Calculated properties

monoclinic Na2Si3O7 in #15 by DFT-r2SCAN → electron density of states mass 0.45 m_e, effective density of conduction states at 300 K 7.6e+18 per cm³, distance to the next conduction band 1.28 eV, hole mass 3.0 m_e, hole density of states mass 3.1 m_e, effective density of valence states at 300 K 1.3e+20 per cm³
PmF3 in I4/mmm by r²SCAN shifted to the HSE06 gap → refractive index at 589 nm (across c) 1.70, refractive index at 589 nm (along c) 1.68
triclinic potassium mercury zinc bromide K2HgZn2Br6 in #2 by r²SCAN+rVV10 → electrons per atom (filled shells, Br 4p) 5.7, band centre from the valence band top (filled shells, Br 4p) -2.06 eV
monoclinic W-Mo-Al compound WMo4Al in #12 by DFT-r2SCAN → mean Bader basin volume (W) 17.1 Å³, mean Bader basin volume (Mo) 16.5 Å³, mean Bader basin volume (Al) 10.1 Å³